DFT results

Crystal & System & Method & Remark & Result \\
\hline
amorphous In-Ga-Zn-O (In:Ga:Zn = 2:1:1) & O vacancy holding one H (charge 0; as H on metal; the missing O was bonded to 3 In and 1 Zn; nearest metals In at 2.0 Å, In at 2.1 Å, In at 2.4 Å, Zn at 2.5 Å and Zn at 3.5 Å) & r2SCAN & not checked against measurements; a learned potential made the glass; it may ionize in a larger cell; this form is never the stable one in HSE06 & standard deviation of the whole ESR pattern from In, Ga and H hyperfine splittings 260.6 mT; standard deviation of the whole ESR pattern from In, Ga and H hyperfine splittings (without the nucleus that adds most) 123.2 mT; participation ratio of the spin (as a share of a cell of about 170 atoms) 0.075 \\
amorphous In-Ga-Zn oxide (In:Ga:Zn = 2:3:1) & O vacancy holding one H (charge 0; with one electron trapped on metals) & LAK on r²SCAN geometries & not checked against measurements; a learned potential made the glass; such forms are almost never the stable ones; some sites may ionize in a larger cell; some sites aren't minima in HSE06; some sites have a separate and much higher structure than the next lower charge's & standard deviation of the whole ESR pattern from In, Ga and H hyperfine splittings (mean over 22 sites) 245.7 mT; standard deviation of the whole ESR pattern from In, Ga and H hyperfine splittings (lowest of 22 sites) 65.7 mT; standard deviation of the whole ESR pattern from In, Ga and H hyperfine splittings (highest of 22 sites) 851.6 mT; scatter (1σ) of the standard deviation of the whole ESR pattern from In, Ga and H hyperfine splittings (over 22 sites) 205.9 mT \\
a-InGaZnO4 obtained at a quenching rate of 3 K ps⁻¹ & O vacancy holding one H (charge 0; as H on metal; the missing O was bonded to 2 In and 1 Ga; nearest metals Ga at 1.7 Å, In at 2.0 Å, In at 2.4 Å, Ga at 3.3 Å and Zn at 3.4 Å) & LAK on r²SCAN geometries & not checked against measurements; a learned potential made the glass; it may ionize in a larger cell; this form is never the stable one in HSE06 & standard deviation of the whole ESR pattern from In, Ga and H hyperfine splittings 101.7 mT; standard deviation of the whole ESR pattern from In, Ga and H hyperfine splittings (without the nucleus that adds most) 53.7 mT; participation ratio of the spin (as a share of a cell of about 170 atoms) 0.042 \\
amorphous In-Ga-Zn-O (In:Ga:Zn = 10:1:1) & O vacancy holding one H (charge 0; as H on metal; the missing O was bonded to 4 In; nearest metals In at 1.9 Å, In at 2.0 Å, In at 2.5 Å, In at 2.9 Å and In at 4.1 Å) & LAK on r²SCAN geometries & not checked against measurements; a learned potential made the glass; it may ionize in a larger cell; this form is never the stable one in HSE06 & standard deviation of the whole ESR pattern from In, Ga and H hyperfine splittings 262.3 mT; standard deviation of the whole ESR pattern from In, Ga and H hyperfine splittings (without the nucleus that adds most) 183.5 mT; participation ratio of the spin (as a share of a cell of about 180 atoms) 0.058 \\
amorphous In-Ga-Zn-O (In:Ga:Zn = 3:1:1) & O vacancy with one H 3.0 Å away (charge 0; as H on metal; the missing O was bonded to 2 In, 1 Ga and 1 Zn; the metals nearest to the vacant site are In at 2.0 Å, In at 2.1 Å, In at 2.5 Å, Zn at 2.6 Å and Ga at 3.2 Å) & HSE06 on r²SCAN geometries & not checked against measurements; a learned potential made the glass; this form is never the stable one in HSE06 & standard deviation of the whole ESR pattern from In, Ga and H hyperfine splittings 295.2 mT; standard deviation of the whole ESR pattern from In, Ga and H hyperfine splittings (without the nucleus that adds most) 144.4 mT; participation ratio of the spin (as a share of a cell of about 170 atoms) 0.047 \\
amorphous Ga-Zn-O with Ga:Zn = 1:2 & O vacancy (charge +1; the missing O was bonded to 3 Ga and 1 Zn; nearest metals Ga at 1.7 Å, Ga at 1.9 Å, Ga at 2.3 Å, Zn at 2.4 Å and Ga at 3.1 Å) & LAK on r²SCAN geometries & not checked against measurements; a learned potential made the glass; this form is never the stable one in HSE06 & standard deviation of the whole ESR pattern from In, Ga and H hyperfine splittings 35.3 mT; standard deviation of the whole ESR pattern from In, Ga and H hyperfine splittings (without the nucleus that adds most) 15.6 mT; participation ratio of the spin (as a share of a cell of about 160 atoms) 0.071 \\
amorphous Ga-Zn oxide (Ga:Zn = 2:1) & O vacancy holding one H (charge 0; as H on metal; the missing O was bonded to 3 Ga; nearest metals Ga at 1.7 Å, Ga at 2.0 Å, Ga at 2.0 Å, Zn at 3.5 Å and Ga at 3.5 Å) & LAK on r²SCAN geometries & not checked against measurements; a learned potential made the glass; this form is never the stable one in HSE06 & standard deviation of the whole ESR pattern from In, Ga and H hyperfine splittings 97.0 mT; standard deviation of the whole ESR pattern from In, Ga and H hyperfine splittings (without the nucleus that adds most) 28.7 mT; participation ratio of the spin (as a share of a cell of about 170 atoms) 0.043 \\
amorphous In-Ga-Zn-O (In:Ga:Zn = 1:3:6) & O vacancy with one H 2.8 Å away (charge 0; as H on metal; the missing O was bonded to 2 In, 1 Ga and 1 Zn; the metals nearest to the vacant site are In at 1.2 Å, Zn at 1.9 Å, Ga at 2.5 Å, In at 3.2 Å and Zn at 3.4 Å) & LAK on r²SCAN geometries & not checked against measurements; a learned potential made the glass; it may ionize in a larger cell; this form is never the stable one in HSE06 & standard deviation of the whole ESR pattern from In, Ga and H hyperfine splittings 437.1 mT; standard deviation of the whole ESR pattern from In, Ga and H hyperfine splittings (without the nucleus that adds most) 14.9 mT; participation ratio of the spin (as a share of a cell of about 150 atoms) 0.052 \\
amorphous In-Ga-O with In:Ga = 1:5 & O vacancy with one H 3.9 Å away (charge 0; as H on metal; the missing O was bonded to 1 In and 2 Ga; the metals nearest to the vacant site are Ga at 1.8 Å, In at 1.8 Å, Ga at 2.3 Å, In at 3.3 Å and Ga at 3.5 Å) & r2SCAN & not checked against measurements; a learned potential made the glass; this form is never the stable one in HSE06 & standard deviation of the whole ESR pattern from In, Ga and H hyperfine splittings 283.4 mT; standard deviation of the whole ESR pattern from In, Ga and H hyperfine splittings (without the nucleus that adds most) 18.4 mT; participation ratio of the spin (as a share of a cell of about 180 atoms) 0.046 \\
amorphous-phase Ga2O3 & O vacancy holding one H (charge 0; as H on metal; the missing O was bonded to 3 Ga; nearest metals Ga at 1.8 Å, Ga at 2.3 Å, Ga at 2.8 Å, Ga at 3.1 Å and Ga at 3.6 Å) & r2SCAN & not checked against measurements; a learned potential made the glass; this form is never the stable one in HSE06 & standard deviation of the whole ESR pattern from In, Ga and H hyperfine splittings 150.4 mT; standard deviation of the whole ESR pattern from In, Ga and H hyperfine splittings (without the nucleus that adds most) 11.2 mT; participation ratio of the spin (as a share of a cell of about 180 atoms) 0.022 \\
amorphous In-Zn-O with In:Zn = 5:1 & O vacancy with one H 2.5 Å away (charge 0; as H on metal; the missing O was bonded to 3 In and 1 Zn; the metals nearest to the vacant site are In at 2.0 Å, In at 2.4 Å, In at 2.5 Å, In at 2.5 Å and Zn at 3.7 Å) & r2SCAN & not checked against measurements; a learned potential made the glass; it may ionize in a larger cell; this form is never the stable one in HSE06 & standard deviation of the whole ESR pattern from In, Ga and H hyperfine splittings 350.5 mT; standard deviation of the whole ESR pattern from In, Ga and H hyperfine splittings (without the nucleus that adds most) 18.1 mT; participation ratio of the spin (as a share of a cell of about 170 atoms) 0.040 \\